First-principles data

When initially clean m-ZrO2(-111) with substitutional S_O at an areal density of 10.5 nm⁻² (cell area 1.33 nm²) is calculated with r2SCAN+rVV10 (remark: a rebuilt layer, which a real surface needn't reach; from a provisional projection), the mean ICOHP of the intact back bonds to O before the modification (surface Zr bonded to 3 S of the added atoms) is -3.75 eV and the mean ICOHP of the intact back bonds to O after the modification (surface Zr bonded to 3 S of the added atoms) is -4.26 eV.